DFT results

Calculations on the etch step (*O)3Si(OH) + HF(g) + H2O(g) → (*O)2SiF(OH) + *OH + H2O(g) (HF breaking the Si-O back bond, with H2O as the proton's relay) on hydroxylated (101) surface of α-cristobalite SiO2 with 4.9 single silanol groups nm⁻² (surface unit cell of 1.63 nm²) with transition-state theory on RPBE//r2SCAN+rVV10 (remark: r2SCAN+rVV10 missed its lab check on barriers) yield a common logarithm of the elementary-step rate constant in s⁻¹ at 25 °C, referenced to the adsorbed state of -10.7, a common logarithm of the elementary-step rate constant in s⁻¹ at 250 °C, referenced to the adsorbed state of -0.8 and a common logarithm of the elementary-step rate constant in s⁻¹ at 600 °C, referenced to the adsorbed state of 4.4.